Computed values

Within BEEF-vdW, trigonal intermetallic MnFeCoNi (space group P3m1, #156) is found to have a density of states within about 0.2 eV of the Fermi level of 1.300 states/eV per atom, a mean Fermi velocity of 2.430 10⁵ m/s, a spin polarisation near the Fermi level of -23.33 % and a largest spin moment on one atom of 1.447 μB.
rhombohedral Al4 As3 Ga3 P4 (space group R3m, #160) was studied in r2SCAN meta-GGA, where its lattice constant a equals 3.926 Å and its lattice constant c equals 67.38 Å.
Within HSE06 hybrid DFT, a sheet of YHSe2 is found to have a calculated widest gap near the Fermi level of 2.688 eV and a calculated gap between filled and empty levels of 2.688 eV.
The neutral point defect Luᵢ in hexagonal lutetium oxyselenide (Lu₂O₂Se) (space group P6₃/mmc, #194) (pure-element reservoirs, 30-atom supercell) was studied in r2SCAN+D3(BJ), where its defect formation energy equals 5.31 eV.
A two-dimensional (2D) nanosheet of monoclinic Np1 O5 Se1 (space group P2₁/m, #11) (1 monolayer) was studied in rVV10, where its mean distance to the nearest neighbour equals 1.758 Å, its height between the outermost atoms equals 3.350 Å, its lattice constant a equals 4.335 Å and its lattice constant b equals 9.480 Å.
Within r2SCAN meta-GGA, monoclinic ordered In₀.₆Ga₀.₄Te (space group C2/m, #12) is found to have a density of states within about 0.4 eV of the Fermi level of 0.401 states/eV per atom.
monoclinic intermetallic Ti₇CuAl₆ (space group P2/m, #10) was studied in r2SCAN meta-GGA, where its lattice constant a equals 6.869 Å, its lattice constant b equals 2.819 Å and its lattice constant c equals 11.58 Å.
Within PET-MAD-S 1.6+D3(BJ) (machine-learned potential), a two-dimensional (2D) nanosheet of triclinic P1 Se4 Y1 (space group P1̄, #2) (layer count 2) is found to have a cleavage energy of 0.29 J/m2.
Within rVV10, the neutral point defect V_Se in triclinic Mo1 Se1 Te3 Ti1 (space group P1̄, #2) (pure-element reservoirs, 24-atom supercell) is found to have a defect formation energy of 2.16 eV.
Au3InSb2 (space group Cmcm) was studied in r2SCAN meta-GGA, where its energy of formation equals -0.11 eV/atom.
4Hb-TaS2 (space group P63/mmc) was studied in BEEF-vdW, where its density of states within about 0.4 eV of the Fermi level equals 0.523 states/eV per atom.
the (100) tetragonal ordered In₀.₈Al₀.₂P₀.₈As₀.₂ surface (space group I4̄m2, #119) (d_slab = 4.1 Å) was studied in optPBE-vdW (remark: doubtful: it includes the strain energy of another functional's geometry), where its surface energy equals 0.61 J/m2.
tetragonal barium thioaluminate (BaAl₂S₄) (space group I422, #97) was studied in HSEsol+SOC, where its calculated band gap equals 4.80 eV. In experiments on BaAl2S4 (cubic, Pa-3), the band gap is 4.1 eV.
The (100) surface of orthorhombic yttrium indium oxide (YInO₃) (space group Pnma, #62) (d_slab = 11.6 Å) was studied in vdW-DF-cx, where its electron affinity equals 3.99 eV.
the (100) tetragonal Ag2 Ge1 Hg1 Se4 surface (space group I4̄2m, #121) (d_slab = 14.7 Å) was studied in HSE06 hybrid DFT, where its calculated smallest direct gap equals 1.211 eV.
trigonal Br6 Ge1 Sn2 (space group P3̄1m, #162) was studied in rev-vdW-DF2, where its shear modulus (Hill average) equals 7.67 GPa, its Young's modulus (Hill average) equals 19.92 GPa, its elastic constant C11 equals 34.86 GPa, its elastic constant C12 equals 12.36 GPa, its elastic constant C13 equals 10.07 GPa and its elastic constant C33 equals 20.03 GPa.
A sheet of W2S3Se (space group P21/m) (1 layer) was studied in vdW-DF-cx (remark: doubtful), where its electron affinity equals 4.00 eV.
The neutral point defect Ba_Au in tetragonal intermetallic Ba₅AuAg₄ (space group P4/mmm, #123) (40 atoms/cell) was studied in r2SCAN+SOC, where its density of states within about 0.4 eV of the Fermi level equals 0.789 states/eV per atom.
Within HSE06 hybrid DFT, a thin (100)-oriented layer of intermetallic PdAu₂Sn₆ (thickness t ≈ 10 Å (ordered-cell indices)) (remark: doubtful) is found to have a density of states within about 0.2 eV of the Fermi level of 0.437 states/eV per atom.
orthorhombic ordered ZnSi₀.₅Ge₀.₅As₂ (space group Ama2, #40) was studied in r2SCAN meta-GGA, where its density equals 4.983 g/cm³, its mean distance to the nearest neighbour equals 2.377 Å, its lattice constant a equals 7.983 Å, its lattice constant b equals 7.965 Å, its lattice constant c equals 11.14 Å and its mean distance from Ge to its 4 nearest neighbours equals 2.489 Å.
Ru substituting for Rh in HfRh2Ga (space group I4/mmm) (1 in 16) was studied in r2SCAN meta-GGA, where its lattice constant a equals 4.235 Å, its lattice constant c equals 6.812 Å, its mean distance from the doped site to its 12 nearest neighbours equals 2.810 Å and its change in volume per atom equals -0.057 %.
The neutral point defect v_Mg in tetragonal intermetallic MgV₂Pd₉ (space group P4/mmm, #123) (48 atoms/cell) was studied in GGA-PBEsol, where its density of states within about 0.4 eV of the Fermi level equals 0.955 states/eV per atom, its net spin moment of the cell equals 0.004 μB and its largest spin moment on one atom equals 0.065 μB.
Within r2SCAN+rVV10, the (110) surface of cubic hafnium nickel germanide (HfNiGe) (space group F4̄3m, #216) (d_slab = 12.3 Å) is found to have an ionization energy of 4.23 eV.
Within r2SCAN meta-GGA, monoclinic Au1 Cu3 In2 Ir2 Sc8 (space group Pm, #6) is found to have a density of 7.622 g/cm³, a mean distance to the nearest neighbour of 2.765 Å, a lattice constant a of 8.163 Å, a lattice constant b of 4.712 Å, a lattice constant c of 8.177 Å and a β of the conventional cell of 109.5 °.